| Formula | Space group | Theory | Result |
|---|---|---|---|
| Rb2NpI4Cl2 | No. 12 | r²SCAN+U | quadrupole coupling size (I) 290 MHz; highest NQR line (I) 83.8 MHz; field gradient Vzz (Cl) 4.87 ×10²¹ V/m²; field gradient's asymmetry (Cl) 0.42; quadrupole coupling size (Cl) 9.63 MHz; highest NQR line (Cl) 4.95 MHz |
| In2PaBr4Cl2 | C2/m | r²SCAN+rVV10 | quadrupole coupling size (Br) 40.8 MHz; highest NQR line (Br) 20.9 MHz; field gradient Vzz (Cl) 3.97 ×10²¹ V/m²; field gradient's asymmetry (Cl) 0.67; quadrupole coupling size (Cl) 7.85 MHz; highest NQR line (Cl) 4.21 MHz |
| LaGaAl | No. 12 | DFT (r2SCAN) | quadrupole coupling size (Ga) 18.0 MHz; highest NQR line (Ga) 9.13 MHz; field gradient Vzz (Al) 0.83 ×10²¹ V/m²; field gradient's asymmetry (Al) 0.11; quadrupole coupling size (Al) 2.95 MHz; highest NQR line (Al) 0.884 MHz |
| BaPdAuAl2 | No. 129 | DFT (r2SCAN) | quadrupole coupling size (Pd) 167 MHz; highest NQR line (Pd) 50.1 MHz |
| ordered Ba0.5Sr0.5Sn3 | No. 166 | DFT (r2SCAN) | quadrupole coupling size (Sr) 6.84 MHz; highest NQR line (Sr) 1.14 MHz |
| K2LiCrH6 | No. 164 | DFT (r2SCAN) | quadrupole coupling size (Li) 0.127 MHz; highest NQR line (Li) 0.063 MHz; field gradient Vzz (Cr) -0.74 ×10²¹ V/m²; field gradient's asymmetry (Cr) 0.00; quadrupole coupling size (Cr) 2.69 MHz; highest NQR line (Cr) 1.34 MHz |
| La12Co6Ni | No. 204 | DFT (r2SCAN) | quadrupole coupling size (Co) 29.6 MHz; highest NQR line (Co) 6.33 MHz; field gradient Vzz (Ni) -0.10 ×10²¹ V/m²; field gradient's asymmetry (Ni) 0.81; quadrupole coupling size (Ni) 0.410 MHz; highest NQR line (Ni) 0.226 MHz |
| YMgInCl6 | No. 163 | r²SCAN+rVV10 | quadrupole coupling size (Cl) 9.05 MHz; highest NQR line (Cl) 4.55 MHz |
| ZrCu2Zn9 | No. 191 | DFT (r2SCAN) | quadrupole coupling size (Cu) 6.96 MHz; highest NQR line (Cu) 3.48 MHz |
| LiIn(CN2)2 | No. 60 | DFT (r2SCAN) | quadrupole coupling size (In) 45.7 MHz; highest NQR line (In) 7.46 MHz; field gradient Vzz (C) -4.19 ×10²¹ V/m²; field gradient's asymmetry (C) 0.01 |
| KRh2SbAs | I4mm | DFT (r2SCAN) | quadrupole coupling size (As) 31.5 MHz; highest NQR line (As) 15.7 MHz |
| C12H10CuIN4 | No. 2 | r²SCAN+rVV10 | quadrupole coupling size (I) 268 MHz; highest NQR line (I) 79.6 MHz |